| compound | space group | system | theory | remark | result |
|---|---|---|---|---|---|
| HfSiO4 (hafnium orthosilicate) | I41/amd | migration of the Co interstitial, path: the lowest for long-range travel along one line, charge 0 | r2SCAN meta-GGA | not checked against measurements | migration energy 0.53 eV |
| a-Ga-Zn-O (cation ratio Ga:Zn = 5:1) | - | O atom (bonded to 3 Ga; 2.75 Å from the defect) at an O vacancy (charge +2; the missing O was bonded to 3 Ga; nearest metals Ga at 1.7 Å, Ga at 2.4 Å, Ga at 2.7 Å, Ga at 2.9 Å and Ga at 3.2 Å) | HSE06 on r2SCAN geometries | such values missed their lab check; a learned potential made the glass | nuclear quadrupole coupling constant C_Q of ¹⁷O 6.31 MHz |
| oxygen interstitial close to the amorphous Al2O3/amorphous SiO2 interface | - | 0.9 Å into the amorphous Al2O3 from interface 2, bonded to 4 Al at charge +2, bonded to 4 Al at charge -2, Fermi level at the VBM of amorphous Al2O3, against O2 molecules | HSE06 hybrid DFT | one site in one model; the defect moves or rebonds away from this site; an unsure charge correction; not checked against measurements | E^f (q = +2) 0.28 eV |
| amorphous 2:1:1 indium-gallium-zinc oxide | - | O atom (bonded to 1 In and 2 Ga; 3.18 Å from the defect) at an O vacancy with one H 2.2 Å away (charge -1; as H on metal; the missing O was bonded to 1 In and 2 Ga; the metals nearest to the vacant site are Ga at 1.0 Å, Ga at 1.8 Å, In at 2.7 Å, In at 3.0 Å and Zn at 3.4 Å) | r2SCAN meta-GGA | not checked against measurements; a learned potential made the glass; metals trap two of the electrons, and in HSE06 such forms are almost never as stable as charge +1; without the cell's charged background, about 0.2 eV higher per unit of positive charge; with the core hole its sign may differ | initial-state O 1s core-level binding energy shift relative to the O average in the defect-free film -0.29 eV; initial-state O 1s core-level binding energy shift relative to the same atom in the defect-free structure -0.25 eV |
| decomposition of Si3H8* to SiH3SiH2SiH2* + H* over Co/Si-terminated CoSi(100) in the presence of preadsorbed atomic chlorine (8.5 atoms/nm²) | - | 1.17 nm² cell | rev-vdW-DF2 | not checked against measurements; the surface itself rearranges; it may split as it lands; the layer rearranges into a higher form than its reference, and a lower one may exist | Δ_rE for separately adsorbed species 0.62 eV |
| O vacancy decorated with a single H in a-In-Ga-Sn-Zn-O (In:Ga:Sn:Zn = 2:1:1:2) | - | Fermi level at the conduction band minimum, against ½O2 and ½H2 | r2SCAN meta-GGA | a learned potential made the glass; not checked against measurements | σ of the defect formation energy E^f over all sampled sites for q = +1 0.44 eV |
| pristine tungsten (110) substrate | - | C atom (in C5H13O2Si; bonded to 3 H and O; one of 2 alike) of reacted Si(nPr)(OMe)3 (split into C5H13O2Si (on W) and CH3O (on W)), coverage 0.67 per nm² | r2SCAN ΔSCF on r2SCAN+rVV10 geometries | its lab check passed, but had no case like this; other products may be lower | C 1s binding energy (referenced to the Fermi level, calibrated to one measured line) 286.36 eV |
| AlTi2N | P63/mmc | F bound to the Ti vacancy, F next to 1 Al and 2 Ti, including the vacancy's formation, F taken from HF with release of H2, removed Ti referred to the pure element | PBEsol on rescaled r2SCAN geometries | not checked against measurements | solution energy E_sol excluding zero-point energy 3.27 eV; E_sol incl. r2SCAN ZPE 3.22 eV |
| a-In-Zn-O (cation ratio In:Zn = 5:1) | - | O atom (bonded to 4 In; 3.37 Å from the defect) at an O vacancy holding two H (charge 0; as two H on metals; the missing O was bonded to 2 In and 1 Zn; nearest metals Zn at 2.0 Å, In at 2.2 Å, In at 2.5 Å, Zn at 2.7 Å and In at 3.5 Å) | r2SCAN meta-GGA | not checked against measurements; a learned potential made the glass; includes a lasting rearrangement of the glass; with the core hole its sign may differ | initial-state O 1s core-level binding energy shift relative to the O average in the defect-free film -0.24 eV; initial-state O 1s core-level binding energy shift relative to the same atom in the defect-free structure -0.17 eV |
| surface reaction HCOOH* → HCO* + OH* on Ru(10-15) precovered with 1.8 PhEt/nm² | - | 1.69 nm² cell, PhEt: ethylbenzene | r2SCAN+rVV10//rev-vdW-DF2 | not checked against measurements; an adsorbed state may be short-lived | Δ_rE for separately adsorbed species -0.79 eV |
| amorphous 1:1:2 indium-gallium-zinc oxide | - | Ga atom (bonded to 4 O; 3.89 Å from the defect) (the higher in coupling of 2 such) at an O vacancy holding one H (charge +1; as H on metal; the missing O was bonded to 1 In and 2 Zn; nearest metals Zn at 1.9 Å, Zn at 1.9 Å, In at 2.8 Å, Ga at 3.2 Å and Ga at 3.4 Å) | LAK on r2SCAN geometries | such values missed their lab check; a learned potential made the glass | C_Q(⁷¹Ga) 28.4 MHz |
| initially clean Cu(110) surface with Br at a coverage of 8.4 × 10¹⁴ cm⁻² | - | recoil ejection of Br from the surface, kick along the outward normal to the Br atom, which has 5 Br-Cu bonds to the surface and lies 0.16 Å below the highest atom, 0.72 nm² cell at 0 K | PBEsol on r2SCAN geometries | the same calculation in r2SCAN missed its lab check on differences between elements' cohesive energies | energy cost of removing a neutral bromine atom with all atomic positions fixed 3.07 eV |
| Ga vacancy with added H near the interface of Al2SiO5 on GaN(0001) | - | 3.5 Å into the GaN from interface 1, the Ga face, (0001), of GaN against Al2SiO5 | r2SCAN meta-GGA | one site in one model; the same calculation in HSE06 missed its lab check | -1/-2 trap level above the GaN valence band edge 1.39 eV |
| the sublimation 1/2 Al2(C6H14NO)2(Me)4(s) → AlC8H20NO(g) (C6H14NO has SMILES CC(C)N([O-])C(C)C) | - | molecular crystal, space group P-1, 1 formula unit per primitive cell | rev-vdW-DF2 | this method missed its lab check on differences between like compounds; probably too high, as the crystal has no thermal expansion or disorder; a very soft mode may overstate the entropy and pressure | S_gas − S_solid at 298 K and 1 bar 232 J/(mol K) |
| Mo(110), with half a layer of O in threefold hollows (2×1) | - | band of the antisymmetric Mo-O stretch of O bonded to three Mo and Si (the higher in wavenumber of 2 such; one mode per cell) at the reacting site after the step SiMe3(NMe2) → SiMe3* + NMe2*, 1.1 nm² cell | GGA-PBEsol | not checked against measurements; the product may have lower forms | I_IR per cell (E ⊥ surface) 0.0 km/mol |
| a 4-atom Al cluster on α-cristobalite SiO2(101) with 2.4 OSiMe3 and 2.4 OH per nm² | - | lowest heaped or upright form | r2SCAN+rVV10 | may include a change of the surface itself; an atom lies within the surface | minimum Al-Al interatomic distance in the cluster 2.47 Å; shortest interatomic distance to O in the surface 1.95 Å; Hirshfeld-partitioned net spin moment on the supported cluster 0.0 μ_B; metal–support adhesion energy of the whole cluster, with the free cluster held in its adsorbed shape (positive if bound) 0.98 eV |
| unsupported 6-cation-layer (100) slab cleaved from ferroelectric o-Hf0.5Zr0.5O2 (Pca21) | - | polar axis c, Hf and Zr in alternate planes, 1×2 cell, bare, doped with 1 N for O and 1 F for O per 51 Å² cell, dopants in the second cation layer at the face with the lower vacuum level before doping | PBEsol on r2SCAN+rVV10 geometries | not checked against measurements; the doped film is only metastable | solution energy of nitrogen for host + HF + NH3 → N-doped host + H2O 1.722 eV per N; Δ(ΔE_vac) on doping (higher minus lower vacuum-level face of the undoped film) 0.34 eV |
| aqueous reaction SiF3-NHSiH3 + F⁻ (Si–N cleavage, SiN_x cluster model) | - | 4 further explicit waters, etchant at 1 mol/L, associative path | DLPNO-CCSD(T)/CBS//B3LYP-D4 plus ωB97M-V/SMD solvation | this method missed its lab check; ωB97M-V's Si-N barriers are far below those from measured etch rates | overall free-energy barrier ΔG‡ (25 °C, largest climb from the reactants or any earlier minimum) 52.5 kJ mol⁻¹; lg(k/s⁻¹) per bond from Eyring theory at 25 °C and c(etchant) = 1 mol/L 3.6 |
| otherwise clean (110)-oriented InP surface | - | reaction AsH2* → AsH* + H* (decomposition of an adsorbed fragment; the group's H moves to a surface P atom that is three or more bonds from its site) at two bonded surface atoms (In-AsH2 and P-H), 1.47 nm² cell | r2SCAN+rVV10 | not checked against measurements | energy change of the reaction 0.58 eV |
| (2×1) Si(001) with H termination everywhere else | - | band of the symmetric Si-H stretch of SiH3 bonded to Ge (one mode per cell) at the reacting site after the step SiH3Cl(g) → SiH3* + Cl* (at neighbouring atoms of two dimers in one row (bare Ge and bare Ge)), 2.4 nm² cell | r2SCAN+rVV10 | not checked against measurements; the product may have lower forms | I_IR per cell (E ⊥ surface) 20 km/mol |
| interfacial Co in the Mo(110)/N-TaN(0001) coincidence interface (N-terminated TaN, WC structure type) | - | one solute atom per 1.05 nm², matched at 15:14 surface cells, rotated by 0.4°, TaN strained by 1.4% and -0.7% | r2SCAN meta-GGA | this method missed its lab check; an idealized interface, with no sites tried inside the TaN; the fracture surfaces are metastable | Rice-Wang embrittlement energy per solute atom, signed negative for embrittlers and positive for cohesion enhancers, solute ending up on the TaN fracture surface -0.54 eV; segregation-induced change in W_sep per unit area (solute staying on the TaN fracture surface) -0.08 J/m² |
| H-decorated V_N near the interface between HfO2 and GaN(0001) | - | 1.5 Å into the GaN from interface 1, the Ga face, (0001), of GaN against HfO2 | r2SCAN meta-GGA | one site in one model; one charge is only metastable; the passivant doesn't stay bonded at the defect; includes a wider rearrangement of the stack; its depth differs with its charge; the same calculation in HSE06 missed its lab check | +2/+1 trap level above the GaN valence band edge 2.87 eV |
| 2-atom Re cluster on the bare GaN(10-10) surface | - | lowest flat-lying form | r2SCAN+rVV10 | - | minimum Re-Re interatomic distance in the cluster 2.19 Å; shortest interatomic distance to N in the surface 1.99 Å; net atomic charge summed over the cluster, Bader method 0.54 e; Hirshfeld-partitioned net spin moment on the supported cluster 0.0 μ_B; metal–support adhesion energy of the whole cluster, with the free cluster held in its adsorbed shape (positive if bound) 6.09 eV |
| otherwise clean InAs(110) | - | reaction SH* → S* + H* (decomposition of an adsorbed fragment; the group's H moves to a surface As atom that is three or more bonds from its site, and its S atom bonds to a surface In atom that is two bonds from its site) at two bonded surface atoms (In-SH and As-H), 1.57 nm² cell | ωB97M-V//r2SCAN+rVV10 | not checked against measurements | energy change of the reaction 1.14 eV; reaction energy to the product, at the best site found 0.90 eV |
| glassy Y2O3 | - | reaction Y-O + NH3 → Y-NH2 + H-O of one molecule with one Y-O bond, at one 2.19 Å bond picked for a low transition state, with the attacked Y bonded to 6 O, and the leaving O to 3 Y at angles of 113° and 124° to the bond | rev-vdW-DF2 on r2SCAN+rVV10 geometries | barely checked against measurements; a learned potential made the glass; other bonds change too; probably about 0.2 eV too low, to judge by coupled cluster on molecules; the search is unsure in glasses with a metal; the attacked bond doesn't fully break | barrier to reaction from the molecule's energetically most favourable state beside the bond 0.27 eV |
| gaseous Cu(acac)(CNMe) | - | name: (acetylacetonato)(methyl isocyanide)copper | binary-encounter-Bethe (BEB) theory on G0W0 levels//ωB97X-D3(BJ) | not checked against measurements | total cross section for ionization by electron impact at 8 eV 0.0787 Å²; total cross section for ionization by electron impact at 10 eV 0.810 Å²; total cross section for ionization by electron impact at 12 eV 1.84 Å²; total cross section for ionization by electron impact at 15 eV 4.18 Å²; total cross section for ionization by electron impact at 20 eV 9.51 Å²; total cross section for ionization by electron impact at 30 eV 17.6 Å² |
| water-induced Si–Si bond scission in the Si(SiH3)F2-SiH3 cluster model of silicon in aqueous solution | - | 4 further explicit waters, in pure water, associative path | ωB97M-V/SMD//B3LYP-D4 | this method missed its lab check | electronic part (gas phase) of the Gibbs activation barrier at 25 °C 44.9 kJ mol⁻¹; continuum solvation contribution to the Gibbs energy of activation at 25 °C -26.7 kJ mol⁻¹; ZPE correction to the activation free energy at 25 °C 4.0 kJ mol⁻¹; thermal enthalpy component of the free energy barrier at 25 °C -2.6 kJ mol⁻¹; entropic contribution (−TΔS‡) to the Gibbs free energy of activation at 25 °C 54.4 kJ mol⁻¹ |
| amorphous 10:1:1 indium-gallium-zinc oxide | - | O atom (bonded to 2 In and 1 Ga at 1.85 to 2.13 Å), defect-free, quenched sample 6 | r2SCAN with semicore states | such values missed their lab check; a learned potential made the glass | nuclear quadrupole coupling constant C_Q of ¹⁷O 4.79 MHz |
| aqueous-phase rupture of the Si–O linkage by H2O, facilitated by H3PO4, in aluminum silicate modeled as the cluster SiF3-OAl(OH)2(H2O) | - | 3 further explicit waters, etchant at 1 mol/L, associative path | PBE0-D3(BJ)/SMD//B3LYP-D4 | this method missed its lab check; includes the metal's uptake of water; the metal may hold too few waters; forms with a further bridge, which can be much lower, were left out | Gibbs energy change ΔG for forming the prereaction complex from the separated reactants at 25 °C -35.2 kJ mol⁻¹; Gibbs free energy of the first transition state (Si-O bond formation and H transfer) relative to the separated reactants at 25 °C 0.4 kJ mol⁻¹; relative free energy ΔG of the adduct IM1 at 25 °C (separated reactants taken as zero) -21.0 kJ mol⁻¹; Gibbs free energy of TS2 (Si–O bond formation with H transfer) relative to the separated reactants at 25 °C 20.3 kJ mol⁻¹; Gibbs free energy of the second intermediate (adduct) relative to the separated reactants at 25 °C -16.6 kJ mol⁻¹; ΔG(INT3, adduct) vs. separated reactants at 25 °C -13.6 kJ mol⁻¹ |
| ZrSi2 | Cmcm | Y migration by the vacancy mechanism, on Zr's site, paired with a vacancy of Zr, axes c < a < b | optB86b-vdW on r2SCAN geometries | not checked against measurements; activation energies built on it missed their lab check | barrier to migration parallel to the (010) plane 5.15 eV; upper bound on the migration barrier for three-dimensional diffusion 5.65 eV; highest transition-state energy among the impurity hops, referenced to the ground-state impurity–vacancy complex 5.15 eV |
| F diffusion away from the bulk at the Si-terminated NiSi2(111) surface | - | the most weakly bound atom of an adsorbed layer of 5.9 F atoms/nm² (3 per cell), with the others left on the surface, from its most stable site 2.58 to 5.16 Å deep to that up to 2.58 Å deep | r2SCAN+rVV10 on rescaled rev-vdW-DF2 geometries | not checked against measurements; a whole plane shifted sideways, so it may depend on the slab's size | overall ΔE‡ (no ZPE correction) 0.75 eV |
| chlorinated rutile TiO2(110), with 2.6 terminal Cl and 2.6 bridging Cl per nm² | - | etch step *TiCl2 + *O + HF(g) + H2O(g) → *TiCl2-F + *O-H + H2O(g), where F is shared with Ti (HF splitting its H-F bond over TiCl2 and O, with H2O as the proton's relay), at a site where one Ti atom starts bonded to O at 1.83, O at 1.84, O at 1.96, O at 2.01, Cl at 2.47, Cl at 2.50 Å, 1.15 nm² cell | ωB97M-V//r2SCAN+rVV10 | not checked against measurements; includes the strain of a crowded layer; other bonds change too; sensitive to the slab's thickness; the product isn't quite the equation's | energy change of reaction, separated reactants to products after desorption -0.57 eV; energy of reaction from the isolated reactants to the adsorbed products, without desorption -1.38 eV; energy change on desorption of the gaseous product 0.81 eV |